Calculated properties

Q: What does DFT-r2SCAN give for cubic Al6FeCe2 (space group Fm-3m)?
A: The largest atomic magnetic moment is 2.15 Bohr magnetons, the magnetic polarization J is 0.03 T and the Fermi-level spin polarization magnitude is 58 %.